Computed values

1. NbZrTa2Si2 in Fmm2, on the lattice of HfZrTa2Si2: LDA density of states within about 0.2 eV of the Fermi energy 0.634 states/eV per atom
2. In3AsS2 in Immm, no. 71, same cell size and shape as Sc3AsS2: GGA-PBEsol density of states within about 0.2 eV of the Fermi energy 0.244 states/eV per atom
3. Ag2MgSrSi2 in P-3m1, no. 164: r²SCAN+SOC density of states within about 0.2 eV of the Fermi energy 0.394 states/eV per atom
4. Rh2Ni in Immm, no. 71: r²SCAN density of states within about 0.2 eV of the Fermi energy 1.633 states/eV per atom, average electron speed at the Fermi level 2.802 10⁵ m/s, direction-averaged ωp 6.106 eV, ⟨ρλ⟩ (orientational average) 4.981 10⁻¹⁶ Ω m²
5. Zn2MnBa2As2O2 in I4/mmm, no. 139, +1% biaxial (001) strain at constant perpendicular cell length: AM05 density of states within about 0.2 eV of the Fermi energy 0.214 states/eV per atom, spin polarization near the Fermi level -58.89 %, maximum local spin moment 4.218 μ_B
6. GaNiNb6 in Pm-3, no. 200: GGA-PBEsol density of states within about 0.2 eV of the Fermi energy 1.416 states/eV per atom, VRH shear modulus G 76.14 GPa, E_Hill 201.0 GPa, c11 327.7 GPa, c12 115.4 GPa, c44 60.81 GPa
7. ordered AlP0.75Sb0.25 in R3m, no. 160, under uniaxial strain of +1.2% in the [0001] direction: SOGGA density of states within about 0.2 eV of the Fermi energy 0.082 states/eV per atom, total energy per atom referenced to zero strain 1.236 meV/atom, σ_uniaxial (tensile > 0) 1.490 GPa
8. LaMn2AlGaGe in P4mm: r²SCAN (remark: doubtful: it relaxed to a cell whose proportions differ from the given one's by over 8%) density of states within about 0.2 eV of the Fermi energy 0.447 states/eV per atom, spin polarization near the Fermi level -5.58 %, maximum local spin moment 3.308 μ_B
9. CuPd2In3 in P-3m1: r²SCAN+rVV10 density of states within about 0.2 eV of the Fermi energy 0.229 states/eV per atom
10. ZnRhIrTa in I-4m2, no. 119: LDA density of states within about 0.2 eV of the Fermi energy 0.297 states/eV per atom, average electron speed at the Fermi level 7.115 10⁵ m/s
11. Al3Ir2Lu in P6/mmm, no. 191: r²SCAN density of states within about 0.2 eV of the Fermi energy 0.510 states/eV per atom, direction-averaged ωp 5.301 eV, intraband plasma energy for polarisation parallel to the basal plane 4.139 eV, free-carrier plasma energy in the c direction 7.075 eV, ⟨ρλ⟩ (orientational average) 11.75 10⁻¹⁶ Ω m², product of resistivity and electron mean free path in the ab plane 14.83 10⁻¹⁶ Ω m²
12. Ba2ZnGe in Fm-3m: LDA density of states within about 0.2 eV of the Fermi energy 0.153 states/eV per atom, average electron speed at the Fermi level 4.097 10⁵ m/s
13. CuZnZr in P-6m2, no. 187: r²SCAN density of states within about 0.2 eV of the Fermi energy 0.600 states/eV per atom, average electron speed at the Fermi level 4.547 10⁵ m/s, direction-averaged ωp 4.832 eV, free-carrier plasma energy in the c direction 6.978 eV, ⟨ρλ⟩ (orientational average) 10.84 10⁻¹⁶ Ω m², product of resistivity and electron mean free path in the ab plane 21.04 10⁻¹⁶ Ω m²
14. Cu2PdSc2 in I4/mmm, no. 139: r²SCAN density of states within about 0.2 eV of the Fermi energy 0.426 states/eV per atom
15. Zn3Ti in P63/mmc, no. 194: MS2 density of states within about 0.2 eV of the Fermi energy 0.478 states/eV per atom
16. RhCu5 in P4/mmm: AM05 density of states within about 0.2 eV of the Fermi energy 0.678 states/eV per atom